DFT results

We ran rev-vdW-DF2 on *PH₃ → *PH₂ + *H over Rh(211) (remark: the saddle is mainly another motion than the bond's breaking) and found that its P-H distance in the transition state (breaking bond) is 1.47 Å, its magnitude of the transition state's imaginary frequency (rigid slab) is 260 cm-1, its net Bader charge on the adsorbate in the transition state is 0.18 e and its zero-point correction to the forward barrier is -0.05 eV. When PH₂(a) → PH(a) + H(a) on the Al-terminated (100) face of RuAl is calculated with rev-vdW-DF2 (remark: the saddle has no imaginary mode on a rigid slab), the P-H distance in the transition state (breaking bond) is 3.35 Å, the net Bader charge on the adsorbate in the transition state is -2.06 e and the zero-point correction to the forward barrier is -0.12 eV. When the reaction PH* → H* + P* on Mo/N-terminated β-Mo2N(001) is calculated with rev-vdW-DF2 (remark: the saddle is mainly another motion than the bond's breaking), the P-H distance in the transition state (breaking bond) is 1.47 Å, the magnitude of the transition state's imaginary frequency (rigid slab) is 511 cm-1, the net Bader charge on the adsorbate in the transition state is -0.66 e and the zero-point correction to the forward barrier is -0.04 eV.